r²SCAN run on rhombohedral Hf2GaC in R-3m, No. 166 finished: density of states at the Fermi level with spin-orbit coupling = 0.26 per eV per atom
r2SCAN+rVV10 run on tetragonal HgSnPo in P4/nmm, No. 129 finished: density of states at the Fermi level with spin-orbit coupling = 0.13 per eV per atom
r2SCAN+rVV10 run on tetragonal BaIn3Bi in I4mm, No. 107 finished: density of states at the Fermi level with spin-orbit coupling = 0.41 per eV per atom
r²SCAN run on trigonal ordered Hf1.5Zr0.5CSb in P3m1, No. 156 finished: density of states at the Fermi level with spin-orbit coupling = 0.45 per eV per atom